First-principles data

## phenakite-type Li2MoO4, (10-11) face, top layer O, then Li, Mo, O, Li (out of LiO) and 2 O, from the bulk band edges
HSE06 hybrid DFT results
E_vac − E_CBM: 3.2 eV

## β-TeO2 (Pbca), (106) surface, ending in O (out of TeO) over TeO (out of TeO2), O, O (out of TeO2), Te (out of TeO) and TeO, from the bulk band edges
r2SCAN+rVV10 results
E_vac − E_CBM: 3.6 eV

## Ba3Ta2O8 (R-3m), (0001) face, top layer Ba, then 3 O, from the bulk band edges
HSE06 hybrid DFT results
E_vac − E_CBM: -0.6 eV

## ZnTe0.244Se0.756 (F-43m), random-alloy phase
r2SCAN+rVV10 results
mean nearest-neighbour Zn–Te distance: 2.60 Å
mean nearest-neighbour Zn–Se distance: 2.46 Å